First-principles data

Compound & Space group & Method & Remark & Result \\
\hline
Fe₂N₃S & No. 6 & r2SCAN & doubtful: the cell isn't fully relaxed & E_mix (ref. FeN₂ and FeS₂, both Pnnm) 207.5 meV/atom; ν (Hill average) 0.218; speed of sound (longitudinal, polycrystalline) 7.944 km/s; transverse elastic wave velocity in the polycrystal 4.770 km/s; θ_D from the mean sound velocity 750.6 K \\
FeNS & No. 31 & MS1 & doubtful: it includes the strain energy of another functional's geometry & E_mix (ref. FeN₂ and FeS₂, both Pnnm) 87.51 meV/atom \\